formula & space group & case & functional & calculated band gap [eV] \\
\hline
NbLa₂KO₆ & No. 12 & (001) biaxial strain, ε = +2% & r2SCAN+SOC & 4.24 \\